Computed values

compound; system; functional; remark; IR intensity per cell with the field normal to the surface [km/mol]
α-cristobalite SiO2(101) slab bearing 4.9 single silanols (≡Si-OH) per square nanometer of surface; "band of the Si-O stretch of OH bonded to Si (mixed with the motion of the slab's own bonds; bend of OH bonded to Si; the higher in wavenumber of 2 such; 2 modes per cell) at the reacting site after the step O-H* + SiMe3(NEt2) → O-SiMe2(NEt2)* + CH4, simulation cell of 1.6 nm²"; rev-vdW-DF2; "not checked against measurements; the product may have lower forms"; 84